DFT results

gaseous AlMe, name: methylaluminium
functional: r2SCAN-D4//ωB97X-D3(BJ)
adiabatic ionization energy: 7.56 eV

amorphous SiO2 with a surface OH density of 4.1 nm⁻², C atom (in a molecule with no bond to the surface; bonded to 2 H and 2 C) of intact adsorbed EtCOOH, coverage 0.69 per nm²
functional: r2SCAN ΔSCF on r2SCAN+rVV10 geometries
remark: its lab check passed, but had no case like this; one small patch, and a learned potential made the glass; the surface is metastable, as it has a lower form
core-level C 1s binding energy (from the vacuum level of the adsorbate-free surface, calibrated to one measured line): 290.57 eV

gas-phase dissociative electron attachment e⁻ + TiMe2 → TiMe⁻ + CH3
functional: CCSD(T)//ωB97X-D3(BJ)
remark: not checked against measurements
thermochemical threshold energy at 0 K: 1.91 eV

a-Al2O3/a-In3GaZn2O8 stack, Zn atom (bonded to 5 O at 1.95 to 2.22 Å; 2.0 Å into the amorphous In3GaZn2O8 from the interface) in a stack
functional: HSE06 ΔSCF
remark: atoms' shifts narrowly missed their lab check; one small model of the interface
core-level Zn 2p binding-energy shift (relative to the mean line inside the amorphous In3GaZn2O8): 0.61 eV

amorphous InGaZnO4 of low density (5.24 g/cm³), Zn atom (bonded to 4 O; 3.34 Å from the defect) at an O vacancy holding one H (charge +1; as H on metal; the missing O was bonded to 2 Ga and 1 Zn; nearest metals Ga at 1.7 Å, Zn at 1.8 Å, Ga at 2.8 Å, Zn at 3.4 Å and Ga at 3.7 Å)
functional: r²SCAN
remark: such values missed their lab check; a learned potential made the glass; the structure isn't a minimum in HSE06; includes a lasting rearrangement of the glass
quadrupole coupling C_Q of ⁶⁷Zn: 29.8 MHz
field-gradient asymmetry η: 0.59

uncovered (111) face of platinum, Ru atom (in O3Ru; bonded to 3 O, and to Pt of the surface) of the adsorbed product of the step RuO4 → RuO3* + O*, coverage 0.94 per nm²
functional: RPBE ΔSCF on r2SCAN+rVV10 geometries
remark: its lab check passed, but had no case like this; the program warned about the relaxation's electronic state; its calibration, in a metal, may not carry over; the product may have lower forms; less sure for a transition metal in a compound
core-level Ru 3d5/2 binding energy (from the Fermi level, calibrated to one measured line): 282.06 eV

the gas-phase reaction InMe2(nPr) → InHMe2 + propene
functional: CCSD(T)//PBE0-D3(BJ)
remark: not checked against measurements
reaction enthalpy at 298 K: 92.1 kJ/mol

amorphous indium gallium zinc oxide with an atomic ratio of In:Ga:Zn = 1:1:2, H on metal at an O vacancy holding two H (charge 0)
functional: HSE06 on r2SCAN geometries
remark: such values missed their lab check, which had only other elements; a learned potential made the glass; some sites include a lasting rearrangement of the glass
size of the quadrupole coupling C_Q of ²H (mean over 10 sites): 0.069 MHz
size of the quadrupole coupling C_Q of ²H (lowest of 10 sites): 0.052 MHz
size of the quadrupole coupling C_Q of ²H (highest of 10 sites): 0.089 MHz
scatter (1σ) of the size of the quadrupole coupling C_Q of ²H (over 10 sites): 0.012 MHz